| formula | case | functional | remark | core-level C 1s binding energy (from the vacuum level of the adsorbate-free surface, calibrated to one measured line) [eV] |
|---|---|---|---|---|
| dehydrated amorphous SiO<sub>2</sub> surface exposing strained silicon atoms and bearing 1.4 free OH groups per square nanometer | C atom (in C2H6N; bonded to 3 H and N; one of 2 alike) of reacted Mo(NMe2)4 (split into C6H18MoN3 (on O) and C2H6N (on Si)), coverage 0.69 per nm² | PBEsol ΔSCF on r2SCAN+rVV10 geometries | its lab check passed, but had no case like this; one small patch, and a learned potential made the glass; the surface is metastable, as it has a lower form; other products may be lower | 290.94 |